| Formula | Symmetry | Case | Method | Remark | Result |
|---|---|---|---|---|---|
| YScAlN3 | P3m1, no. 156 | +1.2% uniaxial strain along [1-100] | LDA | - | energy relative to the unstrained cell 1.403 meV/atom; uniaxial stress, positive in tension 3.482 GPa |
| Mg3FeSi2O8 | Pmc21, no. 26 | +2% biaxial strain in the (001) plane, other dimensions held | MACE-MPA-0 (machine-learned potential) | - | energy relative to the unstrained cell 8.225 meV/atom; mean in-plane stress, positive in tension 5.754 GPa |
| Pt2NiCu3 | P-3m1, no. 164 | +2% biaxial strain in the (0001) plane | EAM (force field) | - | energy relative to the unstrained cell 7.767 meV/atom; mean in-plane stress, positive in tension 4.797 GPa |
| In8P7As | R3 | -3.6% uniaxial strain along [0001], other dimensions held | PBEsol | - | energy relative to the unstrained cell 11.96 meV/atom; uniaxial stress, positive in tension -4.340 GPa |
| ZrSn3S8 | - | sheet, +2.4% biaxial strain in its plane | PET-MAD-S 1.6 (machine-learned potential) | - | energy relative to the unstrained cell 12.51 meV/atom; mean in-plane stress, positive in tension 2.040 N/m |
| Al3InP4 | Amm2 | +2.25% uniaxial strain along [100], other dimensions held | AM05 | - | energy relative to the unstrained cell 4.966 meV/atom; uniaxial stress, positive in tension 3.115 GPa |
| B2PN | - | two-dimensional structure, -1.5% biaxial strain in its plane | PBEsol | - | energy relative to the unstrained cell 12.99 meV/atom; mean in-plane stress, positive in tension -3.985 N/m |
| InAl5N6 | Cm, no. 8 | +2.4% biaxial strain in the (100) plane | revTPSS | - | energy relative to the unstrained cell 13.04 meV/atom; mean in-plane stress, positive in tension 7.684 GPa |
| gray selenium (Se) | - | +2% biaxial strain in the (0001) plane, other dimensions held | PET-MAD-S 1.6+D3(BJ) (machine-learned potential) | doubtful: it relaxed to a cell whose proportions differ from the given one's by over 8% | energy relative to the unstrained cell 1.181 meV/atom; mean in-plane stress, positive in tension 0.314 GPa |
| hcp Tm | - | +3% biaxial strain in the (0001) plane, other dimensions held | CHGNet 0.3.0 (machine-learned potential) | - | energy relative to the unstrained cell 16.68 meV/atom; mean in-plane stress, positive in tension 2.787 GPa |
| Sb2S3 | - | two-dimensional structure, +1.6% uniaxial strain along a shortest lattice vector | PET-OMAD-S (machine-learned potential) | - | energy relative to the unstrained cell 1.085 meV/atom; uniaxial stress, positive in tension 0.804 N/m |
| scheelite LaNbO4 | - | -3% biaxial strain in the (001) plane | MACE-MPA-0 (machine-learned potential) | - | energy relative to the unstrained cell 18.72 meV/atom; mean in-plane stress, positive in tension -7.077 GPa |